crystal  space group  system  method  remark  result
Ca₂HgSn  Fm-3m  -  r2SCAN  -  a-axis lattice constant 7.641 Å; volumetric mass density 5.947 g/cm³; mean nearest-neighbour (NN) spacing 3.309 Å; shortest interatomic distance d_min 3.309 Å
As₂Ni₂O₈Sr  R-3  neutral As_Ni center, 52-atom cell  HSE06  doubtful: the moment doesn't fit the electron count, so bands are partly filled on this k-mesh  computed largest gap near EF 4.218 eV; computed ε(lowest unoccupied) − ε(highest occupied) 0.000 eV; total magnetic moment per cell 13.25 μ_B; largest local magnetic moment (spin contribution) 1.726 μ_B
Ti2Co3Ni  R-3m  Mo substituting for Ti, 1 in 8  r2SCAN  -  spin polarisation near the Fermi level -24.49 %; total magnetic moment per cell 14.68 μ_B; largest local magnetic moment (spin contribution) 1.643 μ_B
GeInN₂Ti₄  P-6m2  (11-20) slab, 7.6 Å film  r2SCAN+SOC  doubtful: it includes the strain energy of another functional's geometry  specific surface energy 1.90 J/m²